DFT results

4H-SiC [P63mc, #186], silicon-titanium pair (Si(C)–Ti(Si)), 4H polytype, charge +1, spin 1/2, on the quasi-cubic site of C and the quasi-cubic site of Si, about C3v symmetry, nucleus: Si with 4 C at 1.84 to 1.98 Å and 1 Ti at 2.57 Å, 4.62 Å from the atom with the most spin, mean of 3 alike by HSE06 (remark: the isotropic part lacks core polarization) => isotropic ²⁹Si hyperfine coupling a -2.44 MHz, axial ²⁹Si hyperfine coupling b (A∥ = a + 2b) -3.31 MHz